First-principles data

cobalt adatom on magnesium (0001) | r2SCAN+rVV10 | distance to the nearest Mg atom (at its lowest site): 2.59 Å | height above the clean surface's outermost atom (at its lowest site): 1.65 Å | magnitude of its Hirshfeld spin moment (at its lowest site): 2.04 μB | energy in the hcp hollow less that in the fcc hollow: 0.044 eV